According to PBEsol, rhombohedral Zn2Ga3AlO8 [R-3m] (under +3.6% shear between [1-100] and [0001]) has a conduction-band effective mass of 0.26 m_0.

At the PBEsol level, tetragonal MgCd2ZnTe4 [P-42m] shows a conduction-band effective mass of 0.09 m_0.

According to r2SCAN, tetragonal SrLi2S2 [I41/amd] has a conduction-band effective mass of 0.54 m_0.

At the PBEsol level, triclinic AlGaP2Te4Se4 [P1] (+1% strain along the [100] axis, no transverse cell relaxation) shows a conduction-band effective mass of 0.62 m_0.